First-principles data

compound & space group & system & method & remark & result \\
\hline
monoclinic CoGe & C2/m & (110) slab, 10.6 Å film & BLYP & - & workfunction 4.42 eV \\
Al3PAs2 & P3m1 & phosphorus-site tellurium, under +1.2% of biaxial strain in the (0001) plane ({111} on the underlying cubic axes), 1 in 4 & DFT-LDA & doubtful & total magnetization of the cell 0.077 μ_B; largest atomic spin magnetic moment 0.002 μ_B \\
TaNbP2 & Cm & (010) surface, 6.6 Å film & DFT (PBEsol) & - & workfunction 4.81 eV \\
Pt3TeSSe4 & Cm & - & rev-vdW-DF2 & - & density of states N(E) averaged over approximately E_F ± 0.4 eV 0.278 states/eV per atom \\
Cs2HfS3 & P21/m & - & PET-MAD-S 1.6 (machine-learned potential) & - & cell volume per atom 29.5 Å^3/atom \\
Cd5SeTe4 & R3m & (11-20) slab, 6.9 Å film & DFT (PBE) & - & average nearest-neighbour interatomic distance 2.762 Å; vertical distance between the film's topmost and bottommost nuclei 5.079 Å; shortest interatomic distance d_min 2.616 Å \\
Si3C & P-4m2 & silicon-site arsenic (next to 4 Si), under +1.2% of biaxial strain in the (001) plane, 1 in 24 & DFT (PBEsol) & - & lattice parameter a 3.454 Å; c lattice constant 4.953 Å; average distance from the dopant site to its 4 nearest neighbors 2.338 Å; per-atom volume change ΔV/V_0 -0.179 % \\
Sr3Nb2TiO9 & P-3m1 & neutral vacant niobium site, 30-atom cell, from the pure elements & SevenNet-0 (machine-learned potential) & - & energy of formation 4.32 eV \\